- O interstitial defect near the Al₂O₃–Al₀.₂₅Ga₀.₇₅N(0001) interface, 0.9 Å into the amorphous Al2O3 from interface 1, the Ga face, (0001), of Al0.25Ga0.75N against Al2O3, bonded to 3 Al at charge +1, bonded to 3 Al at charge -2: r²SCAN (remark: one site in one model; a metastable level in HSE06; the defect moves or rebonds away from this site; the same calculation in HSE06 missed its lab check) thermodynamic charge transition level ε(0/-1) referenced to the Al₀.₂₅Ga₀.₇₅N valence band maximum 1.18 eV
- nitrogen-vacancy–fluorine complex near the interface of Si₃N₄-capped polar Al₀.₂₅Ga₀.₇₅N, interface 1, a-Si₃N₄ on the metal face of Al₀.₂₅Ga₀.₇₅N(0001), 1.2 Å into the Si₃N₄: HISS (remark: one site in one model; a metastable level in HSE06; the same calculation in HSE06 missed its lab check) thermodynamic charge transition level ε(+2/+1) referenced to the Al₀.₂₅Ga₀.₇₅N valence band maximum 3.15 eV, thermodynamic charge transition level ε(+1/0) referenced to the Al₀.₂₅Ga₀.₇₅N valence band maximum 2.71 eV